Rb3Cl2Br (P-6m2) (+2.4% uniaxial strain along [0001], other dimensions held) was studied in MACE-MPA-0 (machine-learned potential), where its energy relative to the unstrained structure equals 2.261 meV per atom and its applied uniaxial stress (σ > 0 for tension) equals 0.771 GPa.

rock-salt MgSe (Fm3̄m) (+0.75% uniaxial strain along [110]) was studied in GGA-PBE, where its energy relative to the unstrained structure equals 0.368 meV per atom and its applied uniaxial stress (σ > 0 for tension) equals 0.748 GPa.

ScAl3O6 (Cm) (+3.6% biaxial strain in the (100) plane) was studied in WC, where its energy relative to the unstrained structure equals 22.48 meV per atom and its avg. in-plane stress (+ = tension) equals 9.473 GPa.

Within MACE-MPA-0 (machine-learned potential), ordered Zr₀.₅Ti₀.₅N (P4/mmm) (+2.25% biaxial strain in the (100) plane) is found to have an energy relative to the unstrained structure of 15.16 meV per atom and an avg. in-plane stress (+ = tension) of 9.604 GPa.

Within PET-OMat-S (machine-learned potential), AgAlTe₂ (P3̄m1) (+3% biaxial strain in the (0001) plane) is found to have an energy relative to the unstrained structure of 9.939 meV per atom and an avg. in-plane stress (+ = tension) of 2.107 GPa.

A sheet of MoTe₂ (+6% uniaxial strain along a shortest lattice vector, other dimensions held) was studied in MACE-MPA-0 (machine-learned potential), where its energy relative to the unstrained structure equals 20.96 meV per atom and its in-plane uniaxial stress (+ tensile, − compressive) equals 2.929 N/m.

Within bond-order (force field), ordered CdSe₀.₅Te₀.₅ (R3m) (-3.6% biaxial strain in the (0001) plane, other dimensions held) is found to have an energy relative to the unstrained structure of 24.98 meV per atom and an avg. in-plane stress (+ = tension) of -4.041 GPa.

CdS (P63/mmc) (+3% biaxial strain in the (11-20) plane) was studied in PET-OMat-S (machine-learned potential), where its energy relative to the unstrained structure equals 11.21 meV per atom and its avg. in-plane stress (+ = tension) equals 2.728 GPa.

Within GGA-PBEsol, ordered Cd₀.₅Zn₀.₅SnO₃ (R3) (-1% uniaxial strain along [11-20]) is found to have an energy relative to the unstrained structure of 0.748 meV per atom and an applied uniaxial stress (σ > 0 for tension) of -1.737 GPa.

PbBr₂ (Cmce) (+3% biaxial strain in the (001) plane, other dimensions held) was studied in r2SCAN+rVV10, where its energy relative to the unstrained structure equals 7.302 meV per atom and its avg. in-plane stress (+ = tension) equals 1.072 GPa.

AlCu (P4/mmm) (+2% biaxial strain in the (110) plane) was studied in PET-OMAD-S (machine-learned potential) (remark: doubtful: it relaxed to a cell whose proportions differ from the given one's by over 8%), where its energy relative to the unstrained structure equals 6.923 meV per atom and its avg. in-plane stress (+ = tension) equals 4.012 GPa.

Within GGA-PBEsol, AuInSn₂ (P4mm) (+0.5% biaxial strain in the (001) plane) (remark: doubtful) is found to have an energy relative to the unstrained structure of 0.307 meV per atom.

Within GGA-PBEsol, PbCd₃S₂Se₂ (Cm) (+1% biaxial strain in the (100) plane) is found to have an energy relative to the unstrained structure of 0.477 meV per atom and an avg. in-plane stress (+ = tension) of 0.348 GPa.

YScTa2O8 (P2) (+2% uniaxial strain along [010]) was studied in MACE-MPA-0 (machine-learned potential), where its energy relative to the unstrained structure equals 1.879 meV per atom and its applied uniaxial stress (σ > 0 for tension) equals 2.424 GPa.

Ga8P3As5 (P2) (-1.5% uniaxial strain along [100]) was studied in CHGNet 0.3.0 (machine-learned potential), where its energy relative to the unstrained structure equals 0.500 meV per atom and its applied uniaxial stress (σ > 0 for tension) equals -0.448 GPa.

MnFe2CoB2 (Cm) (-1.6% biaxial strain in the (001) plane) was studied in SevenNet-0 (machine-learned potential), where its energy relative to the unstrained structure equals 4.961 meV per atom and its avg. in-plane stress (+ = tension) equals -5.764 GPa.

InCu₇O₄ (P2/m) (+1.5% biaxial strain in the (100) plane) was studied in MACE-MPA-0 (machine-learned potential), where its energy relative to the unstrained structure equals 1.066 meV per atom and its avg. in-plane stress (+ = tension) equals 0.794 GPa.

Within EAM (force field), Ti (P6/mmm) (+1.6% biaxial strain in the (11-20) plane, other dimensions held) is found to have an energy relative to the unstrained structure of 6.361 meV per atom and an avg. in-plane stress (+ = tension) of 3.480 GPa.

VNbO₄ (Cmmm) (-3.6% uniaxial strain along [100]) was studied in SevenNet-0 (machine-learned potential), where its energy relative to the unstrained structure equals 16.93 meV per atom and its applied uniaxial stress (σ > 0 for tension) equals -13.05 GPa.

Li5NCl2 (R-3m) (+1.5% uniaxial strain along [1-100]) was studied in r2SCAN meta-GGA, where its energy relative to the unstrained structure equals 0.732 meV per atom and its applied uniaxial stress (σ > 0 for tension) equals 1.132 GPa.

ordered Zn₀.₇₅Cd₀.₂₅S₀.₅Se₀.₂₅Te₀.₂₅ (Cm) (+1.5% biaxial strain in the (001) plane) was studied in PET-OMAD-S (machine-learned potential), where its energy relative to the unstrained structure equals 3.143 meV per atom and its avg. in-plane stress (+ = tension) equals 1.443 GPa.

Within PET-OMat-S (machine-learned potential), perovskite LaScO₃ (+3% uniaxial strain along [001]) is found to have an energy relative to the unstrained structure of 7.780 meV per atom and an applied uniaxial stress (σ > 0 for tension) of 6.272 GPa.

cubic SrZrO₃ (+1% biaxial strain in the (111) plane) was studied in MACE-MPA-0 (machine-learned potential), where its energy relative to the unstrained structure equals 2.434 meV per atom and its avg. in-plane stress (+ = tension) equals 2.622 GPa.

Within Stillinger-Weber (force field), ordered Cd₀.₂₅Hg₀.₂₅Zn₀.₅S (Cm) (-1% biaxial strain in the (100) plane) is found to have an energy relative to the unstrained structure of 2.039 meV per atom and an avg. in-plane stress (+ = tension) of -1.465 GPa.

Within PBE+D3(BJ), TaWMo₂Se₈ (Pmm2) (+3% biaxial strain in the (010) plane, other dimensions held) is found to have an energy relative to the unstrained structure of 23.18 meV per atom and an avg. in-plane stress (+ = tension) of 5.902 GPa.

Within GGA-PBEsol, Ge3Si3N8 (P31c) (+3% biaxial strain in the (0001) plane, other dimensions held) is found to have an energy relative to the unstrained structure of 28.68 meV per atom and an avg. in-plane stress (+ = tension) of 12.98 GPa.

Within MACE-MPA-0 (machine-learned potential), CuCr₂S₂Te₂ (Cm) (-2.25% biaxial strain in the (100) plane) is found to have an energy relative to the unstrained structure of 6.708 meV per atom and an avg. in-plane stress (+ = tension) of -2.330 GPa.

Within PET-OMat-S (machine-learned potential), ordered FeS₀.₂₅Te₀.₇₅ (Pmm2) (+2% biaxial strain in the (100) plane, other dimensions held) is found to have an energy relative to the unstrained structure of 1.306 meV per atom and an avg. in-plane stress (+ = tension) of 0.443 GPa.

wurtzite BeO (P63mc) (+3% uniaxial strain along [11-20]) was studied in MACE-MPA-0 (machine-learned potential), where its energy relative to the unstrained structure equals 6.144 meV per atom and its applied uniaxial stress (σ > 0 for tension) equals 9.075 GPa.

Within GGA-PBEsol, defect chalcopyrite CdGa2Te4 (I-4) (+1.5% uniaxial strain along [001], other dimensions held) is found to have an energy relative to the unstrained structure of 0.962 meV per atom and an applied uniaxial stress (σ > 0 for tension) of 0.713 GPa.

Within PET-MAD-S 1.6 (machine-learned potential), Ta₃V₃GaGe (R3) (-1.5% biaxial strain in the (10-10) plane) is found to have an energy relative to the unstrained structure of 5.629 meV per atom and an avg. in-plane stress (+ = tension) of -4.027 GPa.

Within PET-OMat-S (machine-learned potential), hexagonal ZnS (-1% biaxial strain in the (0001) plane) is found to have an energy relative to the unstrained structure of 1.920 meV per atom and an avg. in-plane stress (+ = tension) of -1.508 GPa.